DFT results

According to optB88-vdW//rev-vdW-DF2, Al(N(CH3)2) adsorbed on Al/Rh-terminated RhAl(110) precovered with 15.8 Al per nm² (surface cell area 1.01 nm²) (remark: the same calculation in rev-vdW-DF2 missed its lab check on clean surfaces; the surface itself rearranges) has a formation energy referenced to solid Al and gas-phase CH4, NH3 and H2 of 0.72 eV and a ΔE_ads relative to the clean surface (positive = weaker adsorption) of 0.91 eV.